Calculated properties

[HSE06+D3(BJ)] nitrogen vacancy near the interface between hexagonal BN and monolayer WSe2, 1.9 Å into the h-BN from interface 1, at a site bonded to 3 B (remark: one site in one model; includes a wider rearrangement of the stack; not converged with the cell's size; this method missed its lab check): vertical 0 → +1 transition level above the valence band maximum of monolayer WSe2 = 0.91 eV, ionic relaxation energy in charge state +1 after a vertical transition from charge state 0 = 0.77 eV, ΔQ = (Σ m_i ΔR_i²)^½ between charge states +1 and 0 = 1.9 amu^½ Å